First-principles data

crystal	system	theory	remark	initial-state Zn 1s core-level binding energy shift relative to the Zn average in the defect-free film [eV]	initial-state Zn 1s core-level binding energy shift relative to the same atom in the defect-free structure [eV]
amorphous InGaZnO₄ generated with a cooling rate of 270 K/ps	Zn atom (bonded to 5 O and 1 H; to 6 O without the defect; 1.85 Å from the defect) at an O vacancy holding one H (charge +1; as H on metal; the missing O was bonded to 2 In and 2 Zn; nearest metals Zn at 2.0 Å, Zn at 2.0 Å, In at 2.1 Å, Zn at 3.2 Å and Ga at 3.3 Å)	r²SCAN	not checked against measurements; a learned potential made the glass; includes a lasting rearrangement of the glass; without the cell's charged background, about 0.2 eV higher per unit of positive charge; with the core hole its sign may differ	0.29	0.47